First-principles data

## polar orthorhombic Hf$_{0.5}$Zr$_{0.5}$O$_2$ (space group 29) with cation-site Gd at 6.25% and compensating O vacancies on 1.56% of the O sublattice, clamped to the polar phase's (001) plane at -1% biaxial strain, in its own lowest orientation, one quasi-random Hf15Zr15Gd2O63 cell
r2SCAN+rVV10 results
effective CN of Gd: 6.4
mean bond length at Gd sites: 2.286 angstrom
effective CN of Hf: 6.7
mean bond length at Hf sites: 2.124 angstrom
effective CN of Zr: 6.6
mean bond length at Zr sites: 2.134 angstrom